DFT results

crystal	space group	functional	result
Ag1 Pt2 V1	P4/mmm	r2SCAN	V-3d N(E$_{F}$) per eV per V atom 1.46; Pt-5d N(E$_{F}$) per eV per Pt atom 0.41; Ag-4d N(E$_{F}$) per eV per Ag atom 0.079
Mn2Au	I4/mmm	r2SCAN	Mn-3d N(E$_{F}$) per eV per Mn atom 0.17; Au-5d N(E$_{F}$) per eV per Au atom 0.028